Simulation summary

1. EtOH adsorbed on bare Cu(111), coverage 1.14 per nm², intact: vdW-DF2 shortest interfacial O-Cu bond, adsorbate O to substrate Cu 2.38 Å